Computed values

Q: What does r2SCAN meta-GGA give for rhombohedral gadolinium oxyfluoride?
A: The largest atomic moment is 6.87 μB, the magnetisation is 0.00 T and the lead of parallel spins over the best other order is -3 meV per magnetic atom.

Q: What does HSE06 hybrid DFT give for Sr2GaGeP [No. 11]?
A: The formation energy is -0.8 eV per atom.

Q: What does r2SCAN meta-GGA give for the (102) surface of Sc2PdAg [P4/mmm]?
A: The work function is 3.5 eV.

Task: estimate the r2SCAN+U result for the bismuth nickel oxide BiNiO4 [No. 109].
Answer: volume 12 Å³ per atom

Task: estimate the r2SCAN+rVV10 result for the (101) surface of bismuth scandium sulfide BiScS2 [No. 11].
Answer: surface energy 0.6 J/m²

Task: estimate the HSE06 hybrid DFT result for matlockite-type calcium fluorobromide.
Answer: calculated least direct gap 6.49 eV

Task: estimate the r2SCAN meta-GGA result for the (105) surface of thulium iron boride TmFe2B2 [No. 139].
Answer: work function 3.1 eV

Task: estimate the r2SCAN meta-GGA result for the neutral O vacancy in raspite (lead tungstate) [No. 14].
Answer: change of the net moment by a vacancy 0.00 μB

Q: What does DD-r2SCANH with spin-orbit coupling give for In2TeS4 [No. 132]?
A: The excess of the least direct gap over the band gap by DD-r2SCANH is 0.17 eV.

Task: estimate the r2SCAN+U result for the lanthanum nickel oxide La9Ni5O19 [No. 42].
Answer: density 6.51 g/cm³ and energy above competing phases 66 meV/atom

Q: What does r2SCAN meta-GGA give for the copper silicide Cu7Si2 [No. 164]?
A: The volume is 12 Å³ per atom.

Task: estimate the HSEsol result for the rubidium potassium telluride RbKTe2 [No. 26].
Answer: net magnetic moment 0.0 μB per atom

Q: What does r2SCAN meta-GGA give for hexagonal zirconium monoxide(10-11) (remark: on (10−11), with the saddle 0.60 eV below the gas)?
A: The barrier to splitting gaseous NH3 in r2SCAN is 0.00 eV.

Q: What does the study of doping limits (r2SCAN+rVV10, against HSE06's band edges) give for Ag2HgGeTe3Se [No. 8]?
A: The n-type doping limit below the conduction-band bottom is 0.07 eV, the p-type doping limit above the valence-band top is 0.06 eV and the lower doping limit is 0.06 eV.

Task: estimate the r2SCAN+rVV10 result for CsCl-type yttrium antimonide(100) [No. 221] (remark: perhaps lowered by a distortion).
Answer: surface energy 0.7 J/m²

Task: estimate the r2SCAN meta-GGA result for ZrSi2O6 [C2/c].
Answer: density 3.50 g/cm³, energy above competing phases 58 meV/atom and cohesive energy 6.77 eV/atom